DFT results

Compound	Symmetry	Method	Remark	Result
rhombohedral GaYTe₂	No. 166	r²SCAN+rVV10	-	Y 4d contribution to N(EF) in states per eV per Y atom 0.042; Ga 4s contribution to N(EF) in states per eV per Ga atom 0.001; Ga 4p contribution to N(EF) in states per eV per Ga atom 0.00; Te 5s contribution to N(EF) in states per eV per Te atom 0.00; Te 5p contribution to N(EF) in states per eV per Te atom 0.003
MgTa2Pd9	P4/mmm	r2SCAN meta-GGA	-	mean imaginary part of the interband dielectric function from 800 to 2500 nm 26
tetragonal AlZnCu₄TiSc	No. 123	r2SCAN meta-GGA	metallic, and in good metals electrons carry most of the heat	electronic thermal conductivity κe at 300 K estimated using the Wiedemann-Franz law 39 W/m·K; B/G ratio 2.18; longitudinal speed of sound 5.61 km/s; transverse sound velocity 2.99 km/s; average speed of sound 3.34 km/s; Debye temperature TD 414 K; κph,min 1.1 W/m·K
orthorhombic Al₃Ru₄P	No. 47	r2SCAN meta-GGA	-	imaginary dielectric function ε2 (interband only) at 3 eV 17; imaginary dielectric function ε2 (interband only) at 5 eV 7.4
cubic AlRuSc₂	No. 225	r2SCAN meta-GGA	-	unscreened free-electron (Drude) plasma energy 4.35 eV; lowest plasmon energy ħω_pl 14.24 eV; solar energy absorption of an opaque layer 49 %; visible light transmittance of a 10 nm film 25 %; mean imaginary part of the interband dielectric function from 800 to 2500 nm 23
Zr3Ti2Ga3	P63/mcm	r2SCAN meta-GGA	-	4d orbital population per Zr atom (occupied states) 3.0; band center ε_4d − EF of occupied Zr states -1.32 eV; 3d orbital population per Ti atom (occupied states) 2.8; band center ε_3d − EF of occupied Ti states -1.13 eV; 4s orbital population per Ga atom (occupied states) 1.2; band center ε_4s − EF of occupied Ga states -6.30 eV
TiCoIrAl	F-43m	r2SCAN meta-GGA	-	unscreened free-electron (Drude) plasma energy 3.25 eV; lowest plasmon energy ħω_pl 19.65 eV; solar energy absorption of an opaque layer 53 %; visible light transmittance of a 10 nm film 25 %; mean imaginary part of the interband dielectric function from 800 to 2500 nm 16
Ba2ZnP2	Ibam	r²SCAN+rVV10	-	magnitude of e²qQ/h at the Zn site 0.100 MHz; frequency of the uppermost Zn NQR line 0.029 MHz; electric field gradient Vzz at P -3.34 ×10²¹ V/m²; asymmetry parameter of the electric field gradient at P 0.23
orthorhombic SnRu₃Nb₂	No. 65	r2SCAN meta-GGA	-	closest Nb–Ru contact distance 2.71 Å; closest Ru–Sn contact distance 2.75 Å
tetragonal VFeAsO₆	No. 102	r²SCAN+U shifted to the HSE06 gap	-	direct absorption edge (α = 1 μm⁻¹) 3.08 eV; calculated absorption edge offset above Eg 0.12 eV; direct absorption edge (α = 10 μm⁻¹) 3.52 eV; direct contribution to the absorption coefficient at 589 nm 0.00 per μm; η_max of an ideal 0.5 μm thick solar cell (direct transitions only) 3.7 %
BaAg2SiTe2Se2	C2	r²SCAN+rVV10	-	volume 29 Å³/atom
monoclinic Ni₃O₅B	No. 10	r²SCAN+U	-	logarithmic derivative of the magnetic moment with respect to volume 0.31; bulk modulus 191 GPa
columbite iron(II) niobate	-	r²SCAN+U	-	average spin moment ms per Fe site including the moments it induces 4 μ_B
Rb4P3	Cmcm	r²SCAN+rVV10	-	volume 33 Å³/atom
Ti3VSb2(PO4)6	R3	r²SCAN+U	-	E_form -2.5 eV/atom
tetragonal MnLaSbO	No. 129	HSE06 hybrid DFT	-	calculated bandgap 1.2 eV
rhombohedral CoCrB₂O₆	No. 148	r²SCAN+U	-	effective hole mass parallel to the ab plane 6.3 m_e; hole mass parallel to the c-axis 3.1 m_e
VMnRh4Ga2	P4/mmm	r2SCAN meta-GGA	-	product of resistivity and electron mean free path along the least favourable axis 39.7 ×10⁻¹⁶ Ω m²; spin polarization of the current 50 %
Pd6CuAg	P4/mmm	r2SCAN meta-GGA	-	ε1 at 633 nm -12; absorptive part ε2 of the complex permittivity for 633 nm light 17
Sr2GaGe	Amm2	r2SCAN meta-GGA	-	Sr 4d contribution to N(EF) in states per eV per Sr atom 0.31; Ga 4s contribution to N(EF) in states per eV per Ga atom 0.009; Ga 4p contribution to N(EF) in states per eV per Ga atom 0.49; Ge 4s contribution to N(EF) in states per eV per Ge atom 0.002; Ge 4p contribution to N(EF) in states per eV per Ge atom 0.17
monoclinic Bi₂Ga₂In₇	No. 12	r2SCAN meta-GGA	-	average QTAIM atomic volume of In 26.3 Å^3; average QTAIM atomic volume of Ga 21.9 Å^3; average QTAIM atomic volume of Bi 31.3 Å^3
Na4In3AsS8	R-3m	HSE06 hybrid DFT	-	calculated bandgap 2.2 eV
monoclinic Cu₂Te₃	No. 12	r²SCAN+rVV10	-	N(EF) with SOC 0.38 per eV per atom
Rb2CuCr4O14·2H2O	P-1	r2SCAN meta-GGA	-	energy above the hull (EAH) 2 meV/atom; cohesive energy (E_coh) 4.38 eV/atom; theoretical density 3.07 g/cm3
trigonal WVRbO₆	No. 149	r²SCAN shifted to the HSE06 gap	-	static refractive index n(0) 2.10; electronic dielectric constant 4.42; n at 589 nm 2.21; birefringence in the long-wavelength limit 0.190; Δn(589 nm) 0.242; Abbe value 13
trigonal SnInSe₃	No. 162	r²SCAN+rVV10	-	avg. Bader charge (In) 1.19 e; avg. Bader charge (Sn) 0.91 e; avg. Bader charge (Se) -0.70 e
BaPdSn3	I4mm	r2SCAN meta-GGA	-	avg. Bader charge (Ba) 1.26 e; avg. Bader charge (Pd) -0.86 e; avg. Bader charge (Sn) -0.13 e
tetragonal hafnium dihydride	-	r2SCAN meta-GGA	metallic, and in good metals electrons carry most of the heat	electronic thermal conductivity κe at 300 K estimated using the Wiedemann-Franz law 54 W/m·K; B/G ratio 6.30; longitudinal speed of sound 4.01 km/s; transverse sound velocity 1.45 km/s; average speed of sound 1.65 km/s; Debye temperature TD 240 K; κph,min 0.92 W/m·K
triclinic C₇H₁₂AgN₅S₃	No. 2	r²SCAN+rVV10	-	closest N–H contact distance 1.01 Å; closest C–H contact distance 1.09 Å; closest C–N contact distance 1.17 Å; closest C–S contact distance 1.65 Å; closest Ag–S contact distance 2.48 Å
orthorhombic SbNS₂Cl₆	No. 71	r²SCAN+SOC	-	SOC-induced valence-band spin splitting 0.00 meV; VB spin-splitting coefficient α 0.00 eV Å; conduction-electron spin splitting 0.00 meV; spin-splitting parameter α of the conduction band 0.00 eV Å
orthorhombic In₄Pt₂La₅	No. 55	r2SCAN meta-GGA	-	DOS at the Fermi level 0.64 per eV per atom
orthorhombic Ru₄NbZr₃	No. 47	r2SCAN meta-GGA	-	C11 329 GPa; C12 141 GPa; C13 143 GPa; C22 305 GPa; C23 166 GPa; C33 308 GPa